First-principles data

Compound; Symmetry; System; Theory; Remark; Result
Sn3S2Se4; R3; sheet, 1 layer; PBE+D3(BJ); -; "mean nearest-neighbour (NN) spacing 2.653 angstrom; out-of-plane distance between the outermost atoms 3.232 angstrom; lattice parameter a 6.530 angstrom"
Ta2NbGe6; C222; -; r2SCAN meta-GGA; -; "DOS within ~0.4 eV of EF 0.316 states/eV per atom; mixing energy relative to TaGe2 and NbGe2 in the P6222 structure -1.130 meV/atom"
α-tungsten diphosphide; -; (100) slab, 3.7 Å film; GGA-PBEsol; doubtful; DOS within ~0.2 eV of EF 0.396 states/eV per atom
SnSb2Te4; R-3m; sheet, 2 layers; HSE06 hybrid DFT; -; IP 5.00 eV
HgZnSeTe; P3m1; -; GGA-PBEsol; doubtful; "elastic stiffness c44 14.75 GPa; Poisson's ratio (Voigt–Reuss–Hill average) 0.349; longitudinal sound velocity vl (polycrystalline) 3.260 km/s; aggregate shear-wave velocity VS 1.568 km/s; θD^el 172.3 K"
Nb2SC MAX phase; -; B substitutional on C, 1 in 8; WC; -; DOS within ~0.4 eV of EF 0.423 states/eV per atom
HfZrTiN3; Imm2; neutral Hf vacancy defect, 30-atom cell, from the pure elements; SevenNet-0 (machine-learned potential); -; E_f 3.28 eV
PtAuSnGe7; P1; -; GGA-PBE; doubtful: it includes the strain energy of another functional's geometry; mixing energy relative to PtAuSn8 and PtAuGe8 in the C222 structure 9.275 meV/atom